Computed values

clean β-Si₃N₄(101̄0) slab, Cl atom (in Cl2Si; bonded to Si; one of 2 alike) of reacted SiCl4 (split into Cl2Si (on N) and 2 × Cl (on Si)), surface coverage 0.76 nm⁻²; r²SCAN ΔSCF on r²SCAN+rVV10 geometries (remark: not checked against measurements; other products may be lower); Cl 2p3/2 XPS chemical shift referenced to the Cl atom bonded to Si in the free SiCl₄ molecule -1.01 eV; initial-state contribution to the Cl 2p3/2 core-level shift relative to Cl bonded to Si in gas-phase SiCl₄ 0.22 eV; final-state contribution to the Cl 2p3/2 core-level shift relative to Cl bonded to Si in gas-phase SiCl₄ -1.23 eV